Computed values

According to DFT-r2SCAN, Sn diffusion along the coincidence interface of Rh(111) with Si-terminated 3C-SiC(111) (matched at 4:3 surface cells, rotated by 30°, SiC strained by 0.7% and 0.7%) (remark: this method missed its lab check; an idealized interface) has a Q = E_f + E_m along [-101] (E_f = 0 if no defect must form) of 2.94 eV, a Q = E_f + E_m along [1-21] (E_f = 0 if no defect must form) of 2.94 eV, a change in diffusion activation energy from bulk to boundary (direction of lowest activation energy) of -0.48 eV and a ΔQ + E_seg for the direction of lowest activation energy, with ΔQ = Q_gb − Q_bulk of -0.60 eV.
At the DFT-r2SCAN level, Si diffusion along the Ir(111)/N-terminated TiN(111) coincidence interface (matched at 16:13 surface cells, rotated by 13.9°, TiN strained by 0.8% and 0.8%) (remark: this method missed its lab check; an idealized interface) shows a Q = E_f + E_m along [-101] (E_f = 0 if no defect must form) of 1.78 eV, a Q = E_f + E_m along [1-21] (E_f = 0 if no defect must form) of 1.78 eV, a change in diffusion activation energy from bulk to boundary (direction of lowest activation energy) of -1.44 eV and a ΔQ + E_seg for the direction of lowest activation energy, with ΔQ = Q_gb − Q_bulk of -2.85 eV.
According to DFT-PBEsol, C diffusion along the coincidence interface of Mo(110) with N-terminated wurtzite AlN(000-1) (matched at 6:5 surface cells, rotated by 19.5°, AlN strained by 1.4% and -0.6%) (remark: the same calculation in r2SCAN missed its lab check; an idealized interface; some host atoms leave their sites in the lowest form) has a Q = E_f + E_m along [-111] (E_f = 0 if no defect must form) of 1.89 eV, a Q = E_f + E_m along [1-12] (E_f = 0 if no defect must form) of 1.89 eV, a change in diffusion activation energy from bulk to boundary (direction of lowest activation energy) of 0.55 eV and a ΔQ + E_seg for the direction of lowest activation energy, with ΔQ = Q_gb − Q_bulk of -0.50 eV.
According to DFT-PBEsol, H diffusion along the fcc Cu Σ3[1-10](112) STGB (remark: the same calculation in r2SCAN missed its lab check) has a Q = E_f + E_m along [1-10] (E_f = 0 if no defect must form) of 0.18 eV, a Q = E_f + E_m along [11-1] (E_f = 0 if no defect must form) of 0.49 eV, a change in diffusion activation energy from bulk to boundary (direction of lowest activation energy) of -0.22 eV and a ΔQ + E_seg for the direction of lowest activation energy, with ΔQ = Q_gb − Q_bulk of -0.29 eV.
At the RPBE level, Mn diffusion along the coincidence interface of Ru(0001) with Ti-terminated TiN(111) (matched at 16:13 surface cells, rotated by 13.9°, TiN strained by 0.3% and 0.3%) (remark: the same calculation in r2SCAN missed its lab check; an idealized interface) shows a Q = E_f + E_m along [2-1-10] (E_f = 0 if no defect must form) of 3.75 eV, a Q = E_f + E_m along [01-10] (E_f = 0 if no defect must form) of 3.75 eV, a change in diffusion activation energy from bulk to boundary (direction of lowest activation energy) of -0.88 eV and a ΔQ + E_seg for the direction of lowest activation energy, with ΔQ = Q_gb − Q_bulk of -0.98 eV.
According to RPBE, In diffusion along the Σ7 (21-30)[0001] symmetric tilt grain boundary in hcp Ru (remark: the same calculation in r2SCAN missed its lab check; may depend on the cell's width) has a Q = E_f + E_m along [4-510] (E_f = 0 if no defect must form) of 4.25 eV, a change in diffusion activation energy from bulk to boundary (direction of lowest activation energy) of -1.12 eV and a ΔQ + E_seg for the direction of lowest activation energy, with ΔQ = Q_gb − Q_bulk of -2.87 eV.
According to DFT-PBEsol, In diffusion along the coincidence interface between Cu (111) and Ru (0001) (matched at 13:12 surface cells, rotated by 16.1°, Ru strained by -2.7% and -2.7%) (remark: the same calculation in r2SCAN missed its lab check; an idealized interface) has a Q = E_f + E_m along [-101] (E_f = 0 if no defect must form) of 1.58 eV, a Q = E_f + E_m along [1-21] (E_f = 0 if no defect must form) of 1.58 eV, a change in diffusion activation energy from bulk to boundary (direction of lowest activation energy) of -0.22 eV and a ΔQ + E_seg for the direction of lowest activation energy, with ΔQ = Q_gb − Q_bulk of -0.51 eV.
According to DFT-PBEsol, In in bcc Mo (lattice diffusion) (remark: the same calculation in r2SCAN missed its lab check) has an activation energy for diffusion (including any defect formation energy) of 3.94 eV.
At the DFT-PBEsol level, titanium diffusion along the Σ5 (310)[001] symmetric tilt grain boundary in fcc aluminum (remark: the same calculation in r2SCAN missed its lab check) shows a Q = E_f + E_m along [001] (E_f = 0 if no defect must form) of 1.36 eV and a Q = E_f + E_m along [1-30] (E_f = 0 if no defect must form) of 1.79 eV.
At the RPBE level, Co diffusion along the Rh(111)/Ti-terminated TiN(111) coincidence interface (matched at 16:13 surface cells, rotated by 13.9°, TiN strained by -0.4% and -0.4%) (remark: the same calculation in r2SCAN missed its lab check; an idealized interface) shows a Q = E_f + E_m along [-101] (E_f = 0 if no defect must form) of 2.94 eV, a Q = E_f + E_m along [1-21] (E_f = 0 if no defect must form) of 2.94 eV, a change in diffusion activation energy from bulk to boundary (direction of lowest activation energy) of -0.27 eV and a ΔQ + E_seg for the direction of lowest activation energy, with ΔQ = Q_gb − Q_bulk of -0.31 eV.
According to RPBE, Br diffusion in bulk Rh (remark: the same calculation in r2SCAN missed its lab check) has an activation energy for diffusion (including any defect formation energy) of 2.72 eV.
At the RPBE level, N diffusion along the fcc Ir Σ3[1-10](112) STGB (remark: the same calculation in r2SCAN missed its lab check) shows a Q = E_f + E_m along [1-10] (E_f = 0 if no defect must form) of 0.58 eV, a Q = E_f + E_m along [11-1] (E_f = 0 if no defect must form) of 1.24 eV, a change in diffusion activation energy from bulk to boundary (direction of lowest activation energy) of -1.42 eV and a ΔQ + E_seg for the direction of lowest activation energy, with ΔQ = Q_gb − Q_bulk of -2.02 eV.
At the DFT-PBEsol level, F diffusion along the Σ5 (001) twist grain boundary in bcc W (remark: the same calculation in r2SCAN missed its lab check) shows a Q = E_f + E_m along [310] (E_f = 0 if no defect must form) of 0.81 eV, a Q = E_f + E_m along [-130] (E_f = 0 if no defect must form) of 0.81 eV, a change in diffusion activation energy from bulk to boundary (direction of lowest activation energy) of -0.23 eV and a ΔQ + E_seg for the direction of lowest activation energy, with ΔQ = Q_gb − Q_bulk of -3.15 eV.
According to RPBE, Sn diffusion along the coincidence interface of Cu(111) with bcc Ta(110) (matched at 14:10 surface cells, rotated by 10.2°, Ta strained by 3.1% and -2.7%) (remark: the same calculation in r2SCAN missed its lab check; an idealized interface; may depend on the cell's width) has a Q = E_f + E_m along [-101] (E_f = 0 if no defect must form) of 1.42 eV, a Q = E_f + E_m along [1-21] (E_f = 0 if no defect must form) of 1.42 eV, a change in diffusion activation energy from bulk to boundary (direction of lowest activation energy) of -0.04 eV and a ΔQ + E_seg for the direction of lowest activation energy, with ΔQ = Q_gb − Q_bulk of -0.48 eV.